{"compound": "bare NiSi(010), in the setting Pnma, whose b is the shortest axis", "system": "C atom (in C3H5O; bonded to O and C, and to Si and Ni of the surface) of reacted EtCOOH (split into C3H5O (on Ni and Si) and OH (on Si)), coverage 0.89 per nm²", "method": "PBEsol ΔSCF on r²SCAN+rVV10 geometries", "remark": "not checked against measurements; the thin slab distorts; the surface is metastable, as it has a lower form; other products may be lower", "core-level C 1s binding-energy shift (relative to C bonded to 2 O and C in gaseous EtCOOH, after adding the adsorbate-free surface's work function) [eV]": -5.66}
{"compound": "dried amorphous SiO2, with strained, exposed Si and 1.4 free OH per nm²", "system": "C atom (bonded to H, N and C, and to Si of the surface) of intact adsorbed pyrrole, coverage 0.69 per nm²", "method": "PBEsol ΔSCF on r²SCAN+rVV10 geometries", "remark": "not checked against measurements; one small patch, and a learned potential made the glass; the surface is metastable, as it has a lower form", "core-level C 1s binding-energy shift (relative to C bonded to H, N and C in gaseous pyrrole) [eV]": 1.31}
{"compound": "clean Ir(111) surface", "system": "C atom (bonded to 2 H and 2 C) of intact adsorbed EtCOOH, at a coverage of 0.98/nm²", "method": "r²SCAN ΔSCF on r²SCAN+rVV10 geometries", "remark": "not checked against measurements; the hole is probably overscreened in this small cell; a charge-transfer final state, so the main line may lie higher", "core-level C 1s binding-energy shift (relative to C bonded to 2 H and 2 C in gaseous EtCOOH, after adding the adsorbate-free surface's work function) [eV]": -0.23, "final-state (screening) part of the C 1s shift (relative to C bonded to 2 H and 2 C in gaseous EtCOOH, after adding the adsorbate-free surface's work function) [eV]": -1.58}
{"compound": "bare C54-TiSi2(001)", "system": "C atom (bonded to H, 2 C and Co, and to Ti of the surface; C-C 1.43 Å, C-Co 2.16 Å, C-surface Ti 2.33 Å) of intact adsorbed CoCp2, coverage 0.64 per nm²", "method": "r²SCAN ΔSCF on r²SCAN+rVV10 geometries", "remark": "not checked against measurements; the thin slab distorts; the surface is metastable, as it has a lower form; partly dissociated, with a bond stretched by over 18%", "core-level C 1s binding-energy shift (relative to C bonded to 4 H in gaseous CH4, after adding the adsorbate-free surface's work function) [eV]": -2.47, "initial-state part of the C 1s shift (relative to C bonded to 4 H in gaseous CH4, after adding the adsorbate-free surface's work function) [eV]": 1.46, "final-state (screening) part of the C 1s shift (relative to C bonded to 4 H in gaseous CH4, after adding the adsorbate-free surface's work function) [eV]": -3.93}
{"compound": "clean Mo(110) surface", "system": "C atom (bonded to H and 2 C, and to Mo of the surface; C-C 1.43 to 1.45 Å, C-surface Mo 2.58 Å) of intact adsorbed aniline, at a coverage of 0.89/nm²", "method": "RPBE ΔSCF on r²SCAN+rVV10 geometries", "remark": "not checked against measurements", "core-level C 1s binding-energy shift (relative to C bonded to H and 2 C in gaseous aniline, 1.39 and 1.39 Å from its heavy neighbours, after adding the adsorbate-free surface's work function) [eV]": -0.90}
{"compound": "clean a-InGaZnO4 slab", "system": "C atom (in CH3Al; bonded to 3 H and Al) of the adsorbed product of the step AlMe2* → AlMe* + Me* (earlier: AlMe3 monomer dissociates at its bond to Me), at a coverage of 0.86/nm²", "method": "PBEsol ΔSCF on r²SCAN+rVV10 geometries", "remark": "not checked against measurements; one small patch, and a learned potential made the glass; the product may have lower forms", "core-level C 1s binding-energy shift (relative to C bonded to 3 H and Al in gaseous AlMe3) [eV]": 0.00}
{"compound": "clean (100) surface of TiN", "system": "C atom (in C5H9O2; bonded to 3 H and C; one of 3 alike) of reacted tBuCOOH (split into C5H9O2 (on Ti) and H (on Ti)), at a coverage of 0.86/nm²", "method": "PBEsol ΔSCF on r²SCAN+rVV10 geometries", "remark": "not checked against measurements; other products may be lower; the hole is probably overscreened in this small cell; a charge-transfer final state, so the main line may lie higher", "core-level C 1s binding-energy shift (relative to C bonded to 3 H and C in gaseous tBuCOOH, after adding the adsorbate-free surface's work function) [eV]": -1.92}
{"compound": "bare Al(111)", "system": "C atom (bonded to 2 C and N) of intact adsorbed aniline, coverage 0.91 per nm²", "method": "PBEsol ΔSCF on r²SCAN+rVV10 geometries", "remark": "not checked against measurements", "core-level C 1s binding-energy shift (relative to C bonded to N and 2 C in gaseous aniline, after adding the adsorbate-free surface's work function) [eV]": -1.21}
{"compound": "clean W(110) surface", "system": "C atom (in C4H10Ga; bonded to 2 H, C and Ga, and to W of the surface) of reacted GaEt3 (split into C4H10Ga (on W) and C2H5 (on W)), at a coverage of 0.88/nm²", "method": "PBEsol ΔSCF on r²SCAN+rVV10 geometries", "remark": "not checked against measurements; other products may be lower", "core-level C 1s binding-energy shift (relative to C bonded to 2 H, C and Ga in gaseous GaEt3, after adding the adsorbate-free surface's work function) [eV]": -0.93}
{"compound": "bare RuAl(110)", "system": "C atom (in C11H22HfN3; bonded to H and 2 C, and to Ru of the surface; one of 2 alike) of reacted HfCp(NMe2)3 (split into C11H22HfN3 (on Al and Ru) and H (on Ru)), coverage 1.00 per nm²", "method": "RPBE ΔSCF on r²SCAN+rVV10 geometries", "remark": "not checked against measurements; other products may be lower", "core-level C 1s binding-energy shift (relative to C bonded to H, 2 C and Hf in gaseous HfCp(NMe2)3, after adding the adsorbate-free surface's work function) [eV]": -1.29}
{"compound": "non-crystalline HfO2 carrying 6.7 OH per nm² of surface", "system": "C atom (bonded to 2 H, C and S) of intact adsorbed BuSH, at a coverage of 0.84/nm²", "method": "PBEsol ΔSCF on r²SCAN+rVV10 geometries", "remark": "not checked against measurements; one small patch, and a learned potential made the glass", "core-level C 1s binding-energy shift (relative to C bonded to 2 H, C and S in gaseous BuSH) [eV]": -1.19}
{"compound": "SiO2/4H-SiC (polar faces, model 4)", "system": "C atom (bonded to 3 Si at 1.88 Å; 0.0 Å from the defect's centre; 0.4 Å into the amorphous SiO2 from the interface at the Si face (0001) of 4H-SiC) at a C dangling bond (backed by three Si, a C adatom on the hollow site) (charge -1; 0.4 Å into the amorphous SiO2 from the interface at the Si face (0001) of 4H-SiC) in a stack", "method": "PBEsol ΔSCF on HSE06 geometries", "remark": "atoms' shifts narrowly missed their lab check; one small model of the interface", "core-level C 1s binding-energy shift (relative to the same atom without the defect) [eV]": -1.75, "initial-state part of the C 1s shift (relative to the same atom without the defect) [eV]": -1.42, "final-state (screening) part of the C 1s shift (relative to the same atom without the defect) [eV]": -0.33}